Calculated properties

A neutral Ga vacancy defect (site 2 of 3) in ordered Ga₀.₃₇₅Al₀.₆₂₅P₀.₅Sb₀.₅ (space group R3m) (48-atom cell, from the pure elements) was studied in LDA (remark: doubtful: it includes the strain energy of another functional's geometry), where its E_form equals 2.37 eV.